According to DD-PBE0 + transition-state theory with r2SCAN prefactors, an O vacancy holding two H in amorphous InGaZnO4 (cooled at 270 K/ps) (mean over sites) (remark: a learned potential made the glass; not checked against measurements; a larger cell would probably lower r2SCAN's barrier at some sites) has a decimal logarithm of the per-second rate of the lowest-barrier step from two metal-bonded H to H₂ at 100 °C, charge 0 of -9.2, a decimal logarithm of the per-second rate of the lowest-barrier step from two metal-bonded H to H₂ at 250 °C, charge 0 of -2.7 and a decimal logarithm of the per-second rate of the lowest-barrier step from two metal-bonded H to H₂ at 400 °C, charge 0 of 0.9.